{"compound": "Co2SSe", "space_group": "P4mm", "method": "LDA", "remark": "doubtful", "magnetization M [μ_B/atom]": 0.04}
{"compound": "pyrochlore Pb2Nb2O7", "system": "under biaxial strain of -1.6% in the (001) plane", "method": "PBE", "mean atomic volume [Å^3/atom]": 14.1}